Q: What does HSE06 give for P on W's site in free-standing monolayer 2H-WSe2 (remark: such sites, shapes and spins missed their lab check)?
A: The nearest-neighbour P–Se distance in charge state +1 is 2.36 Å, the Bader net charge on phosphorus in charge state +1 is 0.22 e, the total magnetic moment (spin only) in charge state 0 is 1 μB, the nearest-neighbour P–Se distance in charge state 0 is 2.36 Å, the Bader net charge on phosphorus in charge state 0 is 0.24 e and the total magnetic moment (spin only) in charge state -1 is 0.0 μB.

Task: estimate the r²SCAN ΔSCF on HSE06 geometries result for an Al atom (bonded to 4 N at 1.84 to 2.21 Å; 2.7 Å from the defect's centre; 3.4 Å into the Al0.25Ga0.75N from the interface at the Ga face (0001) of GaN) at an N vacancy (charge +3; 6.1 Å into the Al0.25Ga0.75N from the interface at the Ga face (0001) of GaN) in a stack of coherently strained Al0.25Ga0.75N on GaN(0001) (remark: atoms' shifts narrowly missed their lab check; one small model of the interface; the alloy is an ordered stand-in; the frozen core made Al's shifts 12% off in test molecules).
Answer: change in the same atom's Al 2p binding energy on introducing the defect 1.49 eV

Q: What does G0W0@ωB97X-D3(BJ)//ωB97X-D3(BJ) give for gaseous TiCl3(hfac) (name: trichloro(hexafluoroacetylacetonato)titanium) (remark: not checked against measurements)?
A: The binding energy of occupied level 7, counted from the highest, with levels of like energy grouped is 13.2 eV, the binding energy of occupied level 8, counted from the highest, with levels of like energy grouped is 13.2 eV, the binding energy of occupied level 9, counted from the highest, with levels of like energy grouped is 13.5 eV, the binding energy of occupied level 10, counted from the highest, with levels of like energy grouped is 13.6 eV, the binding energy of occupied level 11, counted from the highest, with levels of like energy grouped is 15.5 eV and the binding energy of occupied level 12, counted from the highest, with levels of like energy grouped is 15.8 eV.

Task: estimate the TASK result for N-decorated O vacancy near the interface of amorphous ZrO2 on amorphous SiO2 (in the amorphous ZrO2, 0.3 Å away from interface 1) (remark: one site in one model; the glass itself may hold the carrier; the passivant doesn't stay bonded at the defect; the defect moves or rebonds away from this site; includes a wider rearrangement of the stack; an unsure charge correction; the same calculation in HSE06 missed its lab check).
Answer: +5/+3 trap level above the valence band edge of amorphous ZrO2 0.27 eV

Q: What does LAK on r²SCAN geometries give for an O vacancy holding one H (charge 0; as H on metal; the missing O was bonded to 2 In and 2 Zn; nearest metals In at 1.6 Å, In at 2.1 Å, Zn at 2.3 Å, Zn at 3.1 Å and Zn at 3.5 Å) in amorphous In-Ga-Zn-O (In:Ga:Zn = 5:1:6) (remark: not checked against measurements; a learned potential made the glass; it may ionize in a larger cell; this form is never the stable one in HSE06)?
A: The overall ESR hyperfine broadening from In, Ga and H nuclei (standard deviation σ) is 794.4 mT, the root-mean-square width of the entire electron spin resonance spectrum arising from indium, gallium and hydrogen hyperfine interactions (neglecting the nucleus that broadens it most) is 9.8 mT and the spin-density participation ratio normalised to a cell of about 160 atoms is 0.026.

Task: estimate the DD-PBE0 on HSE06 geometries result for a Zn–Mg defect pair (Zn_Ga–Mg_Ga) in beta-gallium sesquioxide (C2/m, No. 12) (charge -1, spin 1/2, on the Ga site with 4 O at a mean 1.84 Å and the Ga site with 6 O at a mean 2.00 Å, about C1 symmetry, nucleus: Mg with 6 O at 2.01 to 2.14 Å, part of the defect, 2.07 Å from the atom with the most spin) (remark: the isotropic part lacks core polarization).
Answer: isotropic part of the ²⁵Mg hyperfine tensor 2.17 MHz and ²⁵Mg axial hyperfine parameter b (A∥ = a + 2b) -0.28 MHz

Task: estimate the HSE06 ΔSCF result for a Ga atom (bonded to 1 O at 1.89 Å and 3 N at 1.91 to 2.00 Å; bonded to the added O; 1.3 Å into the GaN from the interface at the N face (000-1) of GaN) at an N dangling bond (backed by three Ga) with O in place of the N (charge 0; 1.0 Å into the GaN from the interface at the N face (000-1) of GaN) in a stack of slab of GaN with SiO2-covered polar faces (remark: atoms' shifts narrowly missed their lab check; one small model of the interface).
Answer: change in the same atom's Ga 2p binding energy on introducing the defect 0.24 eV

Q: What does ωB97X-D3(BJ) give for the gas-phase reaction of RhCl3 with Si2H6 giving the oxidative-addition product Rh(SiH3)2Cl3?
A: The length of the reacting Si–Si bond in the second reactant is 2.33 Å, the Mayer bond order of the reacting Si–Si bond in the second reactant is 0.95 and the Hirshfeld charge of the reacting Si atom in the second reactant is 0.2 e.

Task: estimate the optB88-vdW//rev-vdW-DF2 result for the reaction Mo(CH2CHCH2)Cp(CO)2* → Mo(CH2CHCH)Cp(CO)2* + H* on Mo(110) precovered with 9.1 CO per nm² (supercell area of 1.75 nm²) (remark: the same calculation in rev-vdW-DF2 missed its lab check on clean surfaces' barriers).
Answer: activation energy from the adsorbed reactant 0.55 eV and change in apparent activation energy relative to the clean surface, both measured from the gas phase 1.88 eV

Task: estimate the result of a mean-field microkinetic model on r²SCAN+rVV10//rev-vdW-DF2 (worse than guessing on published processes) for the Ir(CH2CHCH2)(CO)3/NH3 thermal ALD process for Ir on Ir(111) (doses: 10 Pa for 2 s then 100 Pa for 10 s, with 5 s purges) (remark: this model missed its lab check; the model has no sink for the precursor's carbon, so any that stays limits growth; unlimited, CVD-like growth from an endless supply of gas, with solid C favoured).
Answer: net Ir growth per cycle at 200 °C 100 atoms/nm², net Ir growth per cycle at 300 °C 2.4 atoms/nm² and net Ir growth per cycle at 400 °C 220 atoms/nm²

Task: estimate the ωB97M-V/C-PCM//B3LYP-D4 result for the aqueous cleavage of the Si-O bond of SiF3-OSiH3 (a cluster model of SiO2) by OH⁻ (6 further explicit waters, etchant at 1 mol/L, associative path) (remark: this method missed its lab check).
Answer: reactant-complex free energy at 25 °C, referenced to the free reactants 32.8 kJ mol⁻¹, relative free energy ΔG of the adduct IM1 at 25 °C (separated reactants taken as zero) -74.5 kJ mol⁻¹, free energy of the second transition state (formation of the Si–O bond) relative to the isolated reactants at 25 °C -46.0 kJ mol⁻¹, relative Gibbs energy of the adduct INT2 (25 °C, separated reactants as zero) -51.2 kJ mol⁻¹, ΔG(separated reactants → adduct IM3) at 25 °C -19.3 kJ mol⁻¹ and ΔG of adduct intermediate IM4 with respect to the separate reactants at 25 °C -33.8 kJ mol⁻¹

Task: estimate the r2SCAN result for an O atom (bonded to 2 In and 2 Ga at 1.93 to 2.24 Å) in amorphous oxide of In and Ga in the atomic ratio 1:2 (no defects, quench #5) (remark: such values missed their lab check; a learned potential made the glass).
Answer: ¹⁷O quadrupolar coupling constant C_Q 1.35 MHz and quadrupolar asymmetry parameter ηQ 0.27

Task: estimate the r2SCAN result for a Zn atom (with a share of the trapped electrons; neighbours O at 1.93, 2.03 and 2.07 Å; nearest metal Ga at 2.48 Å; 1.55 Å from the defect) at an O vacancy holding one H (charge -1; as H on metal; the missing O was bonded to 2 Ga and 2 Zn; nearest metals Zn at 1.6 Å, Ga at 1.8 Å, Ga at 2.1 Å, Zn at 2.2 Å and Ga at 3.2 Å) in amorphous oxide of Ga and Zn in the atomic ratio 5:1 (remark: a learned potential made the glass; metals trap two of the electrons).
Answer: change in s-orbital occupation in the atomic sphere relative to the same atom in the defect-free structure 0.07

Q: What does HISS give for Se on Zn's site in zinc-blende ZnSe (F-43m) (net spin 0 μB at charge 0 and 1 μB at charge -1) (remark: a lower electronic state was found; one vibration describes it poorly; such barriers missed their lab check, and real ones can be far lower)?
A: The classical electron capture barrier at charge 0 from the configuration coordinate diagram is 0.02 eV, the non-radiative electron-capture barrier by Marcus theory, starting from charge state 0 is 0.02 eV and the Marcus hole-capture barrier, q = -1 is 0.19 eV.

Task: estimate the r²SCAN-D4//ωB97X-D3(BJ) result for the gas-phase dissociative ionization e⁻ + YH(NMe2)2 → YH(NMe2)⁺ + NMe2 + 2 e⁻ (remark: not checked against measurements).
Answer: 0 K thermochemical threshold energy 9.01 eV

Task: estimate the r2SCAN result for a Ga atom (bonded to 4 O; 3.51 Å from the defect) at an O vacancy with one H 4.2 Å away (charge -1; as H on metal; the missing O was bonded to 2 In, 1 Ga and 1 Zn; the metals nearest to the vacant site are In at 1.6 Å, In at 2.0 Å, Zn at 2.2 Å, Ga at 3.3 Å and Ga at 3.4 Å) in InGaZnO4 in the amorphous state (remark: not checked against measurements; a learned potential made the glass; metals trap two of the electrons, and in HSE06 such forms are almost never as stable as charge +1; without the cell's charged background, about 0.2 eV higher per unit of positive charge; with the core hole its sign may differ).
Answer: initial-state Ga 1s core-level binding energy shift relative to the Ga average in the defect-free film -0.26 eV and initial-state ΔBE(Ga 1s) vs. the same atom without the defect 0.03 eV